Crystal & System & Theory & Result \\
\hline
aqueous H3PO4 & singlet, protonated at phosphoryl O ×3; ligand, in any protonation state: phosphate & ωB97M-V/SMD//B3LYP-D4 with no outer waters & highest occupied molecular orbital (HOMO) energy -11.411 eV; LUMO energy level (E$_{LUMO}$, potentially a diffuse state) 0.732 eV; implicit-solvent free energy of solvation -77.8 kJ mol⁻¹; electric dipole moment 5.22 D \\
gaseous PdBr⁻ & anion of: palladium monobromide & ωB97M-V//ωB97X-D3(BJ) & ground-state multiplicity 1 \\